Simulation summary

Formula  Space group  Case  Theory  Remark  Result
otherwise H-terminated 4H-SiC(000-1) with bilayer steps  -  reaction PH3(g) → PH2* + H* (dissociative adsorption; PH2 goes to the Si atom and H to the C atom) at an atom of a step's edge and a top atom bonded to it (bare Si and bare C), 2.62 nm² simulation cell  rev-vdW-DF2//r²SCAN+rVV10  r2SCAN+rVV10 missed its lab check on barriers  activation barrier relative to the adsorbed state 0.56 eV; ETS − E(separated reactants) -0.16 eV; reverse barrier 2.60 eV
reaction Al(iPr-amd)(CH3)* → Al(iPr-amd)* + CH3* on Al/Ni-terminated NiAl(110)  -  iPr-amd: N,N'-diisopropylacetamidinate  optB88-vdW//rev-vdW-DF2  this method puts whole depositions too far uphill  reaction energy with each species adsorbed separately 0.53 eV
amorphous InGaZnO_x (In/Ga/Zn molar ratio 1/1/4)  -  O atom (bonded to 1 In and 3 Zn; 3.61 Å from the defect) at interstitial H (charge -1; as a hydroxyl; nearest metals Zn at 2.2 Å, Zn at 2.7 Å, In at 2.7 Å, Zn at 2.7 Å and Zn at 2.8 Å)  r2SCAN  not checked against measurements; a learned potential made the glass; it may ionize in a larger cell; metals trap two of the electrons, and in HSE06 such forms are almost never as stable as charge +1; without the cell's charged background, about 0.2 eV higher per unit of positive charge; with the core hole its sign may differ  initial-state chemical shift of the O 1s binding energy from its mean in the defect-free film -0.30 eV; initial-state chemical shift of the O 1s XPS binding energy from the same atom's defect-free value -0.07 eV
orthorhombic Mo2IrB2  Pnnm, No. 58  r2SCAN cell and atomic positions, with b > a > c  HSE06 + Boltzmann transport with a constant mean free path  not checked against measurements  [ρ(B) − ρ(0)]/ρ(0) (orbital, B ⊥ J, mean of three axes, Bλ = 100 T nm) 2.5 %; [ρ(B) − ρ(0)]/ρ(0) (orbital, B ⊥ J, mean of three axes, Bλ = 1000 T nm) 50 %; relative resistivity change from orbital motion in a longitudinal magnetic field, averaged over three axes at Bℓ = 100 T nm 1.0 %; relative resistivity change from orbital motion in a longitudinal magnetic field, averaged over three axes at Bℓ = 1000 T nm 16 %